{"compound": "an isolated pair of neutral O and Bi atoms", "system": "lowest electronic state found, classical scattering by the repulsive part of the potential, by centre-of-mass energy", "method": "scalar-relativistic LDA", "remark": "not checked against measurements", "cross section for momentum transfer at an energy of 100 eV [Å²]": 3.36, "cross section for momentum transfer at an energy of 300 eV [Å²]": 2.04, "cross section for momentum transfer at an energy of 1000 eV [Å²]": 1.04, "cross section for momentum transfer at an energy of 3000 eV [Å²]": 0.501}
{"compound": "single gas-phase pair of neutral Na and Rh atoms", "system": "lowest electronic state found, classical scattering, repulsive part of the potential, vs. center-of-mass energy", "method": "scalar-relativistic CCSD(T)", "remark": "not checked against measurements; less sure, as one determinant describes the pair poorly", "cross section for momentum transfer at an energy of 1000 eV [Å²]": 0.982, "cross section for momentum transfer at an energy of 3000 eV [Å²]": 0.466}
{"compound": "single gas-phase pair of neutral Li and N atoms", "system": "lowest electronic state found, classical scattering, repulsive part of the potential, vs. center-of-mass energy", "method": "scalar-relativistic CCSD(T)", "remark": "not checked against measurements", "cross section for momentum transfer at an energy of 100 eV [Å²]": 0.746, "cross section for momentum transfer at an energy of 300 eV [Å²]": 0.333, "cross section for momentum transfer at an energy of 1000 eV [Å²]": 0.112, "cross section for momentum transfer at an energy of 3000 eV [Å²]": 0.0307}
{"compound": "single gas-phase pair of neutral Sn and Cs atoms", "system": "lowest electronic state found, classical scattering, repulsive part of the potential, vs. center-of-mass energy", "method": "scalar-relativistic MP2", "remark": "not checked against measurements", "cross section for momentum transfer at an energy of 100 eV [Å²]": 6.14, "cross section for momentum transfer at an energy of 300 eV [Å²]": 3.82, "cross section for momentum transfer at an energy of 1000 eV [Å²]": 2.15, "cross section for momentum transfer at an energy of 3000 eV [Å²]": 1.14}
{"compound": "single gas-phase pair of neutral Al and Rb atoms", "system": "lowest electronic state found, classical scattering, repulsive part of the potential, vs. center-of-mass energy", "method": "scalar-relativistic LDA", "remark": "not checked against measurements", "cross section for momentum transfer at an energy of 100 eV [Å²]": 3.86, "cross section for momentum transfer at an energy of 300 eV [Å²]": 2.10, "cross section for momentum transfer at an energy of 1000 eV [Å²]": 1.01, "cross section for momentum transfer at an energy of 3000 eV [Å²]": 0.464}
{"compound": "single gas-phase pair of neutral H and Ga atoms", "system": "lowest electronic state found, classical scattering, repulsive part of the potential, vs. center-of-mass energy", "method": "scalar-relativistic CCSD(T)", "remark": "not checked against measurements", "cross section for momentum transfer at an energy of 100 eV [Å²]": 0.805, "cross section for momentum transfer at an energy of 300 eV [Å²]": 0.358, "cross section for momentum transfer at an energy of 1000 eV [Å²]": 0.130, "cross section for momentum transfer at an energy of 3000 eV [Å²]": 0.0403}
{"compound": "an isolated pair of neutral Ne and V atoms", "system": "lowest electronic state found, classical scattering by the repulsive part of the potential, by centre-of-mass energy", "method": "scalar-relativistic MP2", "remark": "not checked against measurements", "cross section for momentum transfer at an energy of 100 eV [Å²]": 2.56, "cross section for momentum transfer at an energy of 300 eV [Å²]": 1.36, "cross section for momentum transfer at an energy of 1000 eV [Å²]": 0.654, "cross section for momentum transfer at an energy of 3000 eV [Å²]": 0.283}
{"compound": "single gas-phase pair of neutral P and Rh atoms", "system": "lowest electronic state found, classical scattering, repulsive part of the potential, vs. center-of-mass energy", "method": "scalar-relativistic MP2", "remark": "not checked against measurements; far from CCSD(T), as second order isn't enough", "cross section for momentum transfer at an energy of 100 eV [Å²]": 3.58, "cross section for momentum transfer at an energy of 300 eV [Å²]": 2.29, "cross section for momentum transfer at an energy of 1000 eV [Å²]": 1.18, "cross section for momentum transfer at an energy of 3000 eV [Å²]": 0.568}